First-principles data

HSE06 ΔSCF on r²SCAN+rVV10 geometries run on a-SiO2 functionalized with OH at 4.1 groups/nm², B atom (in BF2; bonded to 2 F, and to O of the surface) of reacted BF3 (split into BF2 (on O) and F (on Si)), at a coverage of 0.69/nm² (remark: not checked against measurements; one small patch, and a learned potential made the glass; the surface is metastable, as it has a lower form; other products may be lower) finished: ΔBE(B 1s) vs. gas-phase BF3 (reference B bonded to 3 F) = -2.22 eV
HSE06 ΔSCF on r²SCAN+rVV10 geometries run on AlN(0001) with its top Al layer fully capped by NH2 and NH3 in a 3:1 ratio, B atom (bonded to 3 F, and to N of the surface) of intact adsorbed BF3, at a coverage of 1.00/nm² (remark: not checked against measurements; the slab has an unscreened polarization field) finished: ΔBE(B 1s) vs. gas-phase BF3 (reference B bonded to 3 F) = -5.37 eV
r²SCAN ΔSCF run on hexagonal boron nitride, C_{B} defect, at the measured lattice, charge +1, atom: B with 3 N at 1.42 to 1.49 Å, 2.5 Å from the defect (remark: such values missed their lab check, which had only other elements) finished: B 1s core-level shift (CLS) referenced to the ideal bulk crystal = 1.40 eV, initial-state term of ΔE_B(B 1s) (defective minus perfect crystal) = 1.43 eV, final-state term of the B 1s CLS (referenced to the defect-free bulk) = -0.03 eV
PBEsol ΔSCF on r²SCAN+rVV10 geometries run on clean TiN(100) slab, B atom (bonded to 3 Cl, and to N of the surface) of intact adsorbed BCl3, at a coverage of 0.86/nm² (remark: not checked against measurements) finished: B 1s BE shift from B with 3 bonded Cl neighbors in BCl3 vapor (WF of the adsorbate-free surface added) = -4.16 eV
r²SCAN ΔSCF run on carbon in Fd-3m, As_{C}–B_{C} center, charge 0, atom: B with 3 C at 1.55 Å and 1 As at 1.78 Å, part of the defect (remark: such values missed their lab check, which had only other elements) finished: ΔE_B(B 1s) relative to B_C (q = -1) = 1.06 eV, initial-state component of the B 1s XPS chemical shift, referenced to boron substituting for carbon in the -1 charge state = 1.22 eV, final-state relaxation contribution to the B 1s BE shift (reference: B on the C sublattice at charge -1) = -0.16 eV
r²SCAN ΔSCF on r²SCAN+rVV10 geometries run on clean β-Si3N4(0001) surface, B atom (in BCl2; bonded to 2 Cl, and to N of the surface) of reacted BCl3 (split into BCl2 (on N and Si) and Cl (on Si)), at a coverage of 0.67/nm² (remark: not checked against measurements; the surface is metastable, as it has a lower form; other products may be lower; less sure, as electrons probably drifted into a level that the hole pulls down) finished: ΔBE(B 1s) vs. gas-phase BCl3 (reference B bonded to 3 Cl) = -1.28 eV, final-state term of ΔBE(B 1s) vs. gas-phase BCl3 (reference B bonded to 3 Cl) = -1.64 eV
HSE06 ΔSCF on r²SCAN geometries run on diamond cubic silicon, B_{Si}–Sn_{Si} center, charge -1, atom: B with 3 Si at 2.06 Å and 1 Sn at 2.29 Å, part of the defect (remark: such values missed their lab check, which had only other elements; one k-point can split like atoms by about 0.3 eV) finished: ΔE_B(B 1s) relative to B_Si (q = -1) = -0.12 eV
PBEsol ΔSCF on r²SCAN geometries run on sinoite (disilicon dinitride oxide), B_{Si}–N_{O} center, charge +2, atom: B with 3 N at 1.38 to 1.48 Å, part of the defect (remark: such values missed their lab check, which had only other elements; the ground state's spin is unsure; less sure, as charge may have moved towards the hole) finished: ΔE_B(B 1s) relative to B_Si (q = -1) = 1.41 eV
HSE06 ΔSCF on r²SCAN geometries run on cubic boron arsenide, Sb_{B} defect, charge +2, atom: B with 4 As at 2.05 to 2.08 Å, 3.5 Å from the defect (remark: such values missed their lab check, which had only other elements) finished: B 1s core-level shift (CLS) referenced to the ideal bulk crystal = 0.89 eV
HSE06 ΔSCF on r²SCAN+rVV10 geometries run on a-HfO2 functionalized with OH at 6.7 groups/nm², B atom (bonded to 3 Cl, and to O of the surface) of intact adsorbed BCl3, at a coverage of 0.84/nm² (remark: not checked against measurements; one small patch, and a learned potential made the glass; a bond of the surface opens) finished: ΔBE(B 1s) vs. gas-phase BCl3 (reference B bonded to 3 Cl) = -2.60 eV
HSE06 ΔSCF on r²SCAN geometries run on 4H-silicon carbide, B_{i} defect, 4H polytype, charge +1, atom: B with 3 C at 1.74 Å and 6 Si at 2.21 to 2.27 Å, part of the defect (remark: such values missed their lab check, which had only other elements) finished: ΔE_B(B 1s) relative to B_Si (q = -1) = 1.62 eV
PBEsol ΔSCF on r²SCAN+rVV10 geometries run on clean Mo(110), B atom (in BH2; bonded to 2 H, and to 4 Mo of the surface) of the adsorbed product of the step BH3 → BH2* + H*, at a coverage of 0.89/nm² (remark: not checked against measurements; the product may have lower forms) finished: B 1s BE shift from B with 3 bonded H neighbors in BH3 vapor (WF of the adsorbate-free surface added) = -4.96 eV
PBEsol ΔSCF on r²SCAN+rVV10 geometries run on bare Cu(111), B atom (bonded to 2 Cl, and to 2 Cu of the surface) of intact adsorbed BCl2, coverage 1.14 per nm² (remark: not checked against measurements) finished: B 1s BE shift from B with 3 bonded Cl neighbors in BCl3 vapor (WF of the adsorbate-free surface added) = -4.53 eV